Simulation summary

Within HSE06, Fe3C-type Pt3Si(100) (film thickness 13.8 Å) is found to have a WF of 5.00 eV.

Within r2SCAN, GeSi3(110) (space group I-42d) (15.5 Å film with H-terminated surfaces) is found to have an electron affinity (EA) of 3.59 eV.

Al4V5 (space group I4/mmm) was studied in PET-OMat-S (machine-learned potential), where its modulus of rigidity (Hill average) equals 58.56 GPa, its Hill Young's modulus E_H equals 153.4 GPa, its single-crystal elastic constant C11 equals 197.9 GPa, its single-crystal elastic constant C12 equals 90.85 GPa, its single-crystal elastic constant C13 equals 118.0 GPa and its single-crystal elastic constant C33 equals 160.2 GPa.

Cd2Ga9La3Zn (space group F222) was studied in r2SCAN, where its average bond length from Cd to its 4 closest atoms equals 2.679 Å.

Within TASK, HfNiRhZn (space group I-4m2) is found to have a calculated band gap of 0.00 eV.

AlGa3Te10 (space group P1) was studied in HSE06+D3, where its average bond length from Ga to its 4 closest atoms equals 2.653 Å.

BaSrPt2Ga2 (space group P-3m1) was studied in PBEsol, where its formation energy equals -0.76 eV atom⁻¹.

Co3Cu10Ni3 (space group Cmmm) was studied in PET-OMat-S (machine-learned potential), where its isotropic aggregate V_S equals 2.540 km/s and its θ_D from elastic constants equals 376.7 K.

Within LDA, C5Ta2W3 (space group Amm2) is found to have an electronic density of states near the Fermi level (within about 0.4 eV) of 0.498 states/eV per atom.

Br4Cs3F4Rb (space group Amm2) was studied in HSE06, where its D_calc equals 3.948 g/cc, its mean NN distance equals 2.587 Å, its lattice parameter along the a axis equals 6.075 Å, its lattice constant b equals 6.072 Å, its cell length c equals 20.07 Å and its average bond length from Rb to its 5 closest atoms equals 2.977 Å.

Within r2SCAN, Sc4Pd2CuGa (space group R-3m) is found to have an electronic density of states near the Fermi level (within about 0.4 eV) of 0.609 states/eV per atom.

Ir5Mo4V (space group P4/mmm) was studied in PET-OMAD-S (machine-learned potential), where its cell volume per atom equals 14.3 Å³/atom.

The (001) surface of NbSeI (space group F-43m) (10.7 Å film) was studied in HSE06, where its IP equals 5.30 eV.

Y substituting for Zr in ZrInSb2 (space group Amm2) (1 in 6) was studied in r2SCAN+rVV10, where its substitutional energy equals -0.82 eV.

Within r2SCAN, O2Sr(100) (space group Immm) (film thickness 14.7 Å) is found to have a surface energy of 0.89 J/m2.

Within PBEsol, Sc9Bi3C2N (space group P-3m1) is found to have a bulk modulus B_0 of 103 GPa.

Within PBEsol, Ag3Cd2Pd4 (space group Immm) is found to have a cell volume per atom of 16.1 Å³/atom.

Within HSE06, a (10-10) thin film of As2MnSc6 (ca. 12 Å thick, in the ordered crystal's own setting, outermost Sc sites occupied by Ti) (remark: doubtful) is found to have a WF of 3.35 eV.

Within TASK, NbP2Si2W (space group P4mm) is found to have an electronic density of states near the Fermi level (within about 0.4 eV) of 0.264 states/eV per atom.

Within PBEsol, a vanadium-on-Cr substitution in Au2CrPd3 (space group P2/m) (substitution level 1/4) is found to have a lattice parameter along the a axis of 3.959 Å, a lattice constant b of 3.849 Å, a cell length c of 6.279 Å, a mean dopant-site bond length (CN = 12) of 2.740 Å and a relative variation of the volume per atom of -0.223 %.

The neutral Va_Al defect (next to 4 Co, 3 Cu and 1 Ru) in Al4Co2CuRu (space group R-3m) (32 atoms per supercell, pure elements as reference) was studied in PBEsol, where its energy of formation equals 2.75 eV.

The neutral As_Sb defect (site 2 of 3) in As5GaIn7Sb3 (space group Pm) (supercell of 32 atoms) was studied in optB88-vdW, where its calculated electronic gap between occupied and empty levels equals 0.000 eV.

N substituting for C (site 1 of 3) in Ti4MoC5 (space group R-3m) (1 in 20) was studied in r2SCAN, where its lattice parameter along the a axis equals 3.053 Å, its cell length c equals 37.59 Å, its mean dopant-site bond length (CN = 6) equals 2.157 Å and its relative variation of the volume per atom equals -0.354 %.

Au2GaLaZn (space group F222) was studied in PBEsol, where its bulk modulus B_0 equals 102 GPa.

GaIr2NiZn2Zr3 (space group Cm) was studied in r2SCAN, where its electronic density of states near the Fermi level (within about 0.4 eV) equals 0.615 states/eV per atom.

Within HSE06, hexagonal H3O3Y(0001) (space group P63/m) (film thickness 5.2 Å) is found to have an IP of 6.57 eV.

Within HSEsol, CuK2S4V(100) (space group Fddd) (film thickness 4.0 Å) is found to have a maximum spin magnetic moment on a single atom of 2.339 Bohr magnetons.

A (0001) thin film of Co3Fe2 (thickness ≈ 10 Å, indexed as {111} in the underlying cubic cell, Mn substituted for the outermost Fe) was studied in PBEsol+SOC (remark: doubtful), where its electronic density of states near the Fermi level (within about 0.2 eV) equals 1.663 states/eV per atom, its maximum spin magnetic moment on a single atom equals 1.377 Bohr magnetons and its maximum on-site orbital magnetic moment (absolute value) equals 0.067 Bohr magnetons.

Within r2SCAN, AuHf2Ni2(100) (space group P4/mbm) (film thickness 3.5 Å) is found to have a WF of 3.98 eV.

Within PBEsol, the (010) surface of BaMgS2 (space group Pmmn) (12.5 Å film) is found to have a calculated band gap of 1.93 eV.

A neutral Pt vacancy in PtAu3Ag4 (space group P-1) (32-atom cell) was studied in r2SCAN, where its mean outward displacement of first-shell atoms from the defect site equals -0.031 Å and its maximum host-atom displacement Δr_max equals 0.069 Å.

Within r2SCAN+SOC, a neutral H interstitial in Nb2WMoSi8 (space group Cmm2) (36-atom cell, from the pure elements) (remark: doubtful: it includes the strain energy of another functional's geometry) is found to have an energy of formation of 0.49 eV.